Computed values

1. Cs3AgF4 (cesium silver fluoride) (Pm-3m): r2SCAN meta-GGA net spin moment 0.00 μB/atom